DFT results

| Crystal | Space group | System | Theory | Remark | Result |
|---|---|---|---|---|---|
| MoP (molybdenum phosphide) | P-6m2 | solute Co atoms, chemical-potential range limited by precipitation of the pure elements or by vacancies forming spontaneously, without other compounds as competing phases | RPBE on r2SCAN geometries | the same calculation in r2SCAN missed its lab check | activation energy for Mo-vacancy-mediated diffusion at equilibrium under Mo-rich conditions, referenced to the most stable site 5.59 eV; equilibrium E_a for Mo-vacancy-assisted diffusion from the ground-state site, P-rich 4.33 eV |
| H2O2 + Ge(OH)3(GeH3) → H2O + Ge(OH)3(OGeH3) (in water) | - | 1 M undissociated species in pure water, implicit solvent only | r2SCAN-D4/SMD//B3LYP-D4 | checked against only a few measurements | Δ_rG(25 °C) -358.7 kJ/mol |
| amorphous InGaZnO4 | - | Ga atom (with a share of the trapped electrons; neighbours O at 1.93, 1.94 and 2.05 Å; nearest metal Zn at 2.70 Å; 1.95 Å from the defect) at an O vacancy holding one H (charge -1; as H on metal; the missing O was bonded to 1 In, 2 Ga and 1 Zn; nearest metals Ga at 2.0 Å, Zn at 2.0 Å, Ga at 2.2 Å, In at 2.4 Å and Zn at 3.3 Å) | LAK on r2SCAN geometries | such values missed their lab check; a learned potential made the glass; it may ionize in a larger cell; metals trap two of the electrons, and in HSE06 such forms are almost never as stable as charge +1 | nuclear quadrupole coupling constant C_Q of ⁷¹Ga 30.9 MHz; η (EFG) 0.44 |
| nitrogen incorporated in place of oxygen in an amorphous Ga-Zn-O network (Ga-to-Zn ratio of 1 to 5) | - | O site originally coordinated by four Zn atoms at 1.82, 2.05, 2.12 and 2.18 Å | HSE06 | a learned potential made the glass; not checked against measurements, and a related check on crystals missed; the RPA puts such levels lower in energy; one site in one model | E_c − ε(-/+) 1.30 eV |